CuPtF6 (space group #148), vanadium on the Pt site, 1 of 4 replaced
functional: GGA-PBEsol
near-Fermi-level density of states (DOS, window half-width ≈ 0.4 eV): 0.336 states/eV per atom
spin polarisation in the vicinity of the Fermi level: -83.74 %
net μ_spin per cell: 3 Bohr magnetons
maximum atom-resolved spin moment: 0.635 Bohr magnetons

Sc4BiSe3 (space group #47), neutral H in an interstitial position, 32-atom cell, chemical potentials of the pure elements
functional: GGA-PBEsol
formation energy E_f: 0.12 eV

ordered Ge0.4Si0.6 (space group #15), (100) surface, 8.7 Å thick hydrogen-passivated film
functional: GGA-PBEsol
electron affinity: 3.49 eV

RhCo3Pt, (11-20) film, about 8 Å thick, with Ir for the outermost Rh
functional: BEEF-vdW
work function Φ: 4.96 eV